First-principles data

## Zr3Pd4 (R-3), neutral Zr vacancy, Zr-rich
r2SCAN results
unrelaxed defect formation energy: 2.96 eV
change in total magnetization: 0.0 μ_B